DFT results

## Mg2ZnO3 [P-3m1], -2.4% biaxial strain in the (0001) plane
DFT-r2SCAN results
energy difference ΔE with respect to the unstrained lattice: 13.99 meV/atom
average of the two in-plane principal stresses (tension taken as positive): -10.32 GPa

## TaN [P-62m], +2% biaxial strain in the (0001) plane
PET-OMat-S (machine-learned potential) results
energy difference ΔE with respect to the unstrained lattice: 17.92 meV/atom
average of the two in-plane principal stresses (tension taken as positive): 12.14 GPa

## Zn2CdO3 [No. 8], [100]–[010] shear strain: +0.75%
PET-OMAD-S (machine-learned potential) results
energy difference ΔE with respect to the unstrained lattice: 0.058 meV/atom
τ: 0.189 GPa

## ordered Cd0.625Zn0.375S0.125Se0.875 [No. 160], -1.2% biaxial strain parallel to (0001)
PET-OMat-S (machine-learned potential) results
energy difference ΔE with respect to the unstrained lattice: 2.128 meV/atom
average of the two in-plane principal stresses (tension taken as positive): -1.065 GPa

## FeCo9 [P-6m2], +4.5% uniaxial strain along [1-100]
SevenNet-0 (machine-learned potential) results
energy difference ΔE with respect to the unstrained lattice: 9.808 meV/atom
uniaxial stress σ (positive in tension): 6.488 GPa

## zinc-blende Si0.5Ge0.5, -0.8% biaxial strain parallel to (110)
PET-MAD-S 1.6 (machine-learned potential) results
energy difference ΔE with respect to the unstrained lattice: 1.505 meV/atom
average of the two in-plane principal stresses (tension taken as positive): -1.385 GPa

## ZnSiN2 [No. 156], +2.4% biaxial strain parallel to (0001)
DFT (LDA) results
energy difference ΔE with respect to the unstrained lattice: 14.65 meV/atom
average of the two in-plane principal stresses (tension taken as positive): 9.287 GPa

## ScTlS2 [No. 194], +2% (0001) biaxial strain, out-of-plane dimension fixed
RPBE results
energy difference ΔE with respect to the unstrained lattice: 6.152 meV/atom
average of the two in-plane principal stresses (tension taken as positive): 2.029 GPa

## GaIn2Sb3 [No. 119], +2% biaxial strain parallel to (001)
DFT-PBE results
energy difference ΔE with respect to the unstrained lattice: 4.583 meV/atom
average of the two in-plane principal stresses (tension taken as positive): 1.073 GPa

## CsKSnCl6 [F-43m], -2.4% uniaxial strain along [001], other dimensions held
MACE-MPA-0 (machine-learned potential) results
energy difference ΔE with respect to the unstrained lattice: 0.762 meV/atom
uniaxial stress σ (positive in tension): -0.318 GPa

## PdFeSi4 [No. 166], -0.75% biaxial strain parallel to (0001)
PET-OMAD-S (machine-learned potential) results
energy difference ΔE with respect to the unstrained lattice: 0.839 meV/atom
average of the two in-plane principal stresses (tension taken as positive): -1.347 GPa

## hexagonal BaCl2, uniaxially strained by -1% along [11-20]
SevenNet-l3i5+D3(BJ) (machine-learned potential) results
energy difference ΔE with respect to the unstrained lattice: 0.316 meV/atom
uniaxial stress σ (positive in tension): -0.350 GPa

## delafossite CoPtO2, uniaxial strain ∥ [11-20]: -4.5%, transverse dimensions constant
PET-OMat-S (machine-learned potential) results
energy difference ΔE with respect to the unstrained lattice: 22.83 meV/atom
uniaxial stress σ (positive in tension): -16.31 GPa

## ordered Sn0.5Ge0.5O2 [No. 13], -1% biaxial strain parallel to (001)
PET-MAD-S 1.6 (machine-learned potential) results
energy difference ΔE with respect to the unstrained lattice: 2.487 meV/atom
average of the two in-plane principal stresses (tension taken as positive): -3.936 GPa

## 2H-Ge, uniaxially strained by -1% along [11-20]
DFT (LDA) results
energy difference ΔE with respect to the unstrained lattice: 0.950 meV/atom
uniaxial stress σ (positive in tension): -1.438 GPa

## Sn3HfO8 [No. 47], +1.5% biaxial strain parallel to (010)
DFT-PBEsol results
energy difference ΔE with respect to the unstrained lattice: 8.142 meV/atom
average of the two in-plane principal stresses (tension taken as positive): 7.216 GPa

## SnAgNi2 [No. 225], +0.8% biaxial strain parallel to (111)
PET-OMat-S (machine-learned potential) results
energy difference ΔE with respect to the unstrained lattice: 1.409 meV/atom
average of the two in-plane principal stresses (tension taken as positive): 1.909 GPa

## GeSi2N4 [No. 11], +0.5% biaxial strain parallel to (100)
DFT-PBE results
energy difference ΔE with respect to the unstrained lattice: 0.693 meV/atom
average of the two in-plane principal stresses (tension taken as positive): 2.108 GPa

## Al3In [I4/mmm], +2% biaxial strain in the (001) plane
DFT-PBEsol results
remark: doubtful: the k-mesh, or the interpolation on it, may be too coarse
energy difference ΔE with respect to the unstrained lattice: 2.565 meV/atom
average of the two in-plane principal stresses (tension taken as positive): 1.137 GPa

## NiTi2HfSi4 [No. 6], +1.5% (100) biaxial strain, out-of-plane dimension fixed
DFT-r2SCAN results
remark: doubtful
energy difference ΔE with respect to the unstrained lattice: 5.902 meV/atom

## RuHfBa2O6 [No. 123], +1.6% (001) biaxial strain, out-of-plane dimension fixed
DFT-r2SCAN results
remark: not the ground state; doubtful
energy difference ΔE with respect to the unstrained lattice: 7.535 meV/atom

## Al2NP [No. 156], -2.25% biaxial strain parallel to (10-10)
DFT-PBE results
energy difference ΔE with respect to the unstrained lattice: 11.78 meV/atom
average of the two in-plane principal stresses (tension taken as positive): -5.554 GPa

## ordered Zr0.25Ti0.75O2 [No. 115], -3.6% (110) biaxial strain, out-of-plane dimension fixed
rev-vdW-DF2 results
energy difference ΔE with respect to the unstrained lattice: 40.59 meV/atom
average of the two in-plane principal stresses (tension taken as positive): -15.54 GPa

## Pb4S3Se [R-3m], +1.5% shear strain between [1-100] and [0001]
DFT-PBE results
energy difference ΔE with respect to the unstrained lattice: 0.808 meV/atom
τ: 0.620 GPa